{"formula": "Ru_Al defect in the topmost plane of the Al-terminated (100) surface of NiAl", "xc": "BEEF-vdW on rescaled rev-vdW-DF2 geometries", "remark": "the same calculation in rev-vdW-DF2 missed its lab check on pure metals", "E_segr from a like site at 5.7 Å depth to this site (negative if exothermic) [eV]": -1.31}
{"formula": "boron arsenide", "sg": "#216", "case": "lithium interstitial at a coherent twin boundary (CTB) lying on (111), a rotation twin, charge +1", "xc": "HSE06 on r2SCAN geometries (VASP)", "remark": "not checked against measurements; uncertain by about 0.005 eV from the potential step across the fault", "minimum segregation energy over sites in the planar fault, for the side of the polar fault on which the defect has the lower energy, negative if bound to the fault [eV]": 0.019, "dopant segregation energy at the most favorable site near the fault, taken from the side of the polar fault with the lower dopant energy, negative values meaning segregation is favored [eV]": -0.002}
{"formula": "titanium", "sg": "#194", "case": "aluminum on a titanium site at an I2-type (0001) stacking fault", "xc": "RPBE on r2SCAN geometries", "remark": "not checked against measurements", "E_seg at the site nearest the fault plane, negative for binding [eV]": -0.188}
{"formula": "Pt", "sg": "Fm-3m", "case": "P on Pt's site at the top of the slip by 1/6[11-2] on (111)", "xc": "r²SCAN", "remark": "not checked against measurements; a lower structure may be missing", "E_seg at the site nearest the fault plane, negative for binding [eV]": -0.345, "change in fault energy per 1% of sites, estimated for a dilute random solid solution [mJ/m²]": -22.5}
{"formula": "one Pd atom filling a single Si vacancy 0.6 Å beneath the Co/Si-terminated (100) facet of CoSi", "xc": "BEEF-vdW on rescaled rev-vdW-DF2 geometries", "remark": "the same calculation in rev-vdW-DF2 missed its lab check on pure metals", "E_segr from a like site at 4.4 Å depth to this site (negative if exothermic) [eV]": -0.66}
{"formula": "hafnium", "sg": "#194", "case": "germanium on a hafnium site at an I2-type (0001) stacking fault", "xc": "RPBE on r2SCAN geometries", "remark": "not checked against measurements", "E_seg at the site nearest the fault plane, negative for binding [eV]": -0.344}
{"formula": "Ga in place of one Ti atom 1.1 Å below the Si/Ti-terminated Ti5Si3(0001) surface", "xc": "r2SCAN+rVV10 on rescaled rev-vdW-DF2 geometries", "remark": "the same calculation in rev-vdW-DF2 missed its lab check on pure metals; the slab may have a lower magnetic state; reference state: run without spin, though it may be magnetic", "E_segr from a like site at 3.8 Å depth to this site (negative if exothermic) [eV]": 0.00}
{"formula": "H in place of one Si atom 0.6 Å below the Ni-terminated δ-Ni2Si(100) surface", "case": "axes b < a < c, H sits at the side of the vacancy, whose formation is included", "xc": "rev-vdW-DF2", "remark": "this method missed its lab check on pure metals", "E_segr from a like site at 3.5 Å depth to this site (negative if exothermic) [eV]": 0.12}
{"formula": "W", "sg": "Im-3m", "case": "Mn on W's site at the coherent twin boundary on (112)", "xc": "RPBE on r2SCAN geometries", "remark": "not checked against measurements", "E_seg at the site nearest the fault plane, negative for binding [eV]": -0.018, "segregation energy at the lowest-energy site near the fault (negative = bound) [eV]": -0.233}
{"formula": "Sc-terminated ScSi(010) with one Si atom 0.4 Å below the surface replaced by P", "case": "axes c < a < b", "xc": "r2SCAN+rVV10 on rescaled rev-vdW-DF2 geometries", "remark": "the same calculation in rev-vdW-DF2 missed its lab check on pure metals; reference state: run without spin, though it may be magnetic", "E_segr from a like site at 5.4 Å depth to this site (negative if exothermic) [eV]": 0.14}
{"formula": "single cobalt solute atom on a substitutional site 2.3 Å below the (10-11) surface of ruthenium", "xc": "RPBE on rescaled rev-vdW-DF2 geometries", "remark": "the same calculation in rev-vdW-DF2 missed its lab check on pure metals; its moment differs between functionals, so its structure may too; a lower magnetic state may have been missed; reference state: a lower magnetic state may have been missed", "E_segr from a like site at 4.4 Å depth to this site (negative if exothermic) [eV]": 0.07}
{"formula": "AlIr", "sg": "#221", "case": "manganese on an aluminum site at an antiphase domain boundary lying on (110), with a shift of 1/2[1-11], after sliding sideways from the ideal structure", "xc": "r²SCAN", "remark": "not checked against measurements", "E_seg at the site nearest the fault plane, negative for binding [eV]": 0.377, "segregation energy at the lowest-energy site near the fault (negative = bound) [eV]": 0.227}
{"formula": "Ti substituted for a single top-layer N atom at the (100) face of TiN", "case": "Ti relaxes off the site", "xc": "BEEF-vdW on rescaled rev-vdW-DF2 geometries", "remark": "the same calculation in rev-vdW-DF2 missed its lab check on pure metals; magnetic, but relaxed without spin; metastable, as the impurity lies lower away from the site; reference state: run without spin, though it may be magnetic", "E_segr from a like site at 4.3 Å depth to this site (negative if exothermic) [eV]": -3.95}
{"formula": "silver", "sg": "#225", "case": "Bi_Ag at the (111) CTB", "xc": "PBEsol on rescaled r2SCAN geometries (VASP)", "remark": "not checked against measurements", "E_seg at the site nearest the fault plane, negative for binding [eV]": -0.043}
{"formula": "AlN", "sg": "F-43m", "case": "Ca on Al's site at the intrinsic stacking fault on (111), charge -1", "xc": "PBEsol on rescaled r2SCAN geometries (VASP)", "remark": "not checked against measurements; uncertain by about 0.02 eV from the potential step across the fault", "dopant segregation energy at the site closest to the fault plane, taken from the side of the polar fault with the lower dopant energy, negative values meaning segregation is favored [eV]": 0.194, "dopant segregation energy at the most favorable site near the fault, taken from the side of the polar fault with the lower dopant energy, negative values meaning segregation is favored [eV]": -0.071}
{"formula": "gallium arsenide", "sg": "#216", "case": "nitrogen at a substitutional arsenic site at the extrinsic stacking fault on the (111) plane, charge 0", "xc": "HSE06 on r2SCAN geometries (VASP)", "remark": "not checked against measurements", "E_seg at the site nearest the fault plane, negative for binding [eV]": 0.015, "segregation energy on the site near the fault that is lowest in r2SCAN but not in this method, negative if bound [eV]": 0.009}
{"formula": "zinc sulfide", "sg": "#216", "case": "Cu interstitial at the (111) ISF, charge +1", "xc": "r²SCAN", "remark": "not checked against measurements", "minimum segregation energy over sites in the planar fault, for the side of the polar fault on which the defect has the lower energy, negative if bound to the fault [eV]": 0.095, "dopant segregation energy at the most favorable site near the fault, taken from the side of the polar fault with the lower dopant energy, negative values meaning segregation is favored [eV]": -0.003}
{"formula": "Ta", "sg": "Im-3m", "case": "Pd on Ta's site at the top of the slip by 1/2[1-11] on (110)", "xc": "RPBE on r2SCAN geometries", "remark": "not checked against measurements", "E_seg at the site nearest the fault plane, negative for binding [eV]": 0.084, "segregation energy at the lowest-energy site near the fault (negative = bound) [eV]": 0.031}
{"formula": "gold", "sg": "#225", "case": "Pb_Au at the (111) CTB", "xc": "PBEsol on rescaled r2SCAN geometries (VASP)", "remark": "not checked against measurements", "E_seg at the site nearest the fault plane, negative for binding [eV]": -0.075}
{"formula": "N-terminated (10-11) surface of epsilon-phase TaN containing one S-on-Ta point defect at a depth of 0.6 Å", "case": "S relaxes off the site", "xc": "RPBE on rescaled rev-vdW-DF2 geometries", "remark": "the same calculation in rev-vdW-DF2 missed its lab check on pure metals; metastable, as the impurity lies over 1 eV lower away from the site; reference state: metastable, as a structure with a displaced host atom lies over 1 eV lower", "E_segr from a like site at 3.7 Å depth to this site (negative if exothermic) [eV]": -6.22}
{"formula": "cadmium selenide", "sg": "#186", "case": "He interstitial at the (0001) I2 stacking fault, charge 0", "xc": "r2SCAN (VASP)", "remark": "not checked against measurements", "segregation energy at the lowest-energy site in the fault (negative = bound) [eV]": 0.105}
{"formula": "rhenium", "sg": "#194", "case": "platinum on a rhenium site at an I2-type (0001) stacking fault", "xc": "r²SCAN", "remark": "not checked against measurements", "E_seg at the site nearest the fault plane, negative for binding [eV]": 0.310, "segregation energy at the lowest-energy site near the fault (negative = bound) [eV]": 0.010}